2H-MoS2 [P63/mmc], interstitial Mg
functional: HSE06
remark: a lower state may be missing; a less sure level; may be too deep; a charge may not be stable; this method missed its lab check
double donor level (2+/+) below Ec: 0.31 eV
donor level (+/0) below Ec: 0.16 eV